{"formula": "YNiCu11", "sg": "C2/m, monoclinic", "xc": "r2SCAN", "mean Bader basin volume (Y) [Å³]": 14.4, "mean Bader basin volume (Ni) [Å³]": 12.3, "mean Bader basin volume (Cu) [Å³]": 12.7}
{"formula": "ordered Sr0.5Ca0.5Au2", "sg": "Immm, orthorhombic", "xc": "r2SCAN", "mean Bader basin volume (Sr) [Å³]": 18.6, "mean Bader basin volume (Ca) [Å³]": 13.9, "mean Bader basin volume (Au) [Å³]": 27.9}
{"formula": "Cs2PbF6", "sg": "P-3m1, trigonal", "xc": "r2SCAN", "mean Bader basin volume (Cs) [Å³]": 33.8, "mean Bader basin volume (Pb) [Å³]": 12.9, "mean Bader basin volume (F) [Å³]": 16.4}
{"formula": "Dy3Cu4Si4", "sg": "Immm", "xc": "r2SCAN", "mean Bader basin volume (Dy) [Å³]": 15.8, "mean Bader basin volume (Cu) [Å³]": 14.2, "mean Bader basin volume (Si) [Å³]": 19.6}
{"formula": "ScFe3B4", "sg": "Cmcm, orthorhombic", "xc": "r2SCAN", "mean Bader basin volume (Sc) [Å³]": 9.1, "mean Bader basin volume (Fe) [Å³]": 10.1, "mean Bader basin volume (B) [Å³]": 8.0}
{"formula": "Rb2TiTeSe2", "sg": "Cmcm, orthorhombic", "xc": "r²SCAN+rVV10", "mean Bader basin volume (Rb) [Å³]": 29.1, "mean Bader basin volume (Ti) [Å³]": 10.8, "mean Bader basin volume (Te) [Å³]": 56.5, "mean Bader basin volume (Se) [Å³]": 36.3}
{"formula": "UNiGe", "sg": "Pnma, orthorhombic", "xc": "r2SCAN", "mean Bader basin volume (U) [Å³]": 20.6, "mean Bader basin volume (Ni) [Å³]": 14.5, "mean Bader basin volume (Ge) [Å³]": 18.6}
{"formula": "BSF", "sg": "P21/m", "xc": "r²SCAN+rVV10", "mean Bader basin volume (B) [Å³]": 2.9, "mean Bader basin volume (S) [Å³]": 25.1, "mean Bader basin volume (F) [Å³]": 15.9}
{"formula": "Y2Ni2Cu", "sg": "C2/c, monoclinic", "xc": "r2SCAN", "mean Bader basin volume (Y) [Å³]": 16.0, "mean Bader basin volume (Ni) [Å³]": 18.9, "mean Bader basin volume (Cu) [Å³]": 19.1}
{"formula": "Ca2Ni3GaGe4", "sg": "P-4m2, tetragonal", "xc": "r2SCAN", "mean Bader basin volume (Ca) [Å³]": 13.1, "mean Bader basin volume (Ni) [Å³]": 15.5, "mean Bader basin volume (Ga) [Å³]": 16.4, "mean Bader basin volume (Ge) [Å³]": 19.5}
{"formula": "SrPu4S8", "sg": "C2/m, monoclinic", "xc": "r²SCAN+rVV10", "mean Bader basin volume (Sr) [Å³]": 20.3, "mean Bader basin volume (Pu) [Å³]": 19.9, "mean Bader basin volume (S) [Å³]": 34.5}
{"formula": "NaBi2USe6", "sg": "R3, rhombohedral", "xc": "r²SCAN+rVV10", "mean Bader basin volume (Na) [Å³]": 9.3, "mean Bader basin volume (Bi) [Å³]": 24.6, "mean Bader basin volume (U) [Å³]": 19.8, "mean Bader basin volume (Se) [Å³]": 35.9}